First-principles data

1. Ca4MgAg5 intermetallic (No. 123): r²SCAN ε1 at 633 nm -13, imaginary dielectric function ε2(633 nm) 9.6